Computed values

4H-SiC, point defect Ta_C, 4H structure, tantalum shifted off the quasicubic carbon site to an interstitial-like position next to the vacancy, charge state +3; r²SCAN; distance from Ta to C (the 3 nearest C among the neighbors of Ta and of its starting site) 2.12 Å; stretching force constant between Ta and C (the 3 nearest C among the neighbors of Ta and of its starting site) 11.8 eV/Å²; distance from Ta to Si (the 2 nearest Si among the neighbors of Ta and of its starting site) 2.34 Å; stretching force constant between Ta and Si (the 2 nearest Si among the neighbors of Ta and of its starting site) 18.1 eV/Å²; distance from Ta to Si (the 3rd nearest Si among the neighbors of Ta and of its starting site) 2.35 Å; stretching force constant between Ta and Si (the 3rd nearest Si among the neighbors of Ta and of its starting site) 17.7 eV/Å²